DFT (PBE) predicts that PdPt2Se3 (Cmc21) has a formation enthalpy of -0.15 eV per atom.